1. In6Se3S2 (space group R-3m): r²SCAN ΔHf -0.53 eV per atom
2. CsMnI3 (space group Pm-3m): GAM (remark: doubtful: it includes the strain energy of another functional's geometry) ΔHf -1.05 eV per atom